Simulation summary

GaSb was studied in HSE06 hybrid DFT, where its formation energy equals -0.25 eV/atom. Measurements on GaSb (F-43m) find a formation enthalpy of -41.8 kJ/mol (298 K).
Within r2SCAN+rVV10, cubic BaF2 is found to have a formation energy of -4.22 eV/atom. Measurements on it find a formation enthalpy of -1207.1 kJ/mol (298 K).
Within HSE06 hybrid DFT, Sr2Cd3O5 (space group R3m) is found to have a formation energy of -1.68 eV/atom.
Zr2BN (space group No. 63) was studied in r2SCAN+rVV10, where its formation energy equals -1.42 eV/atom.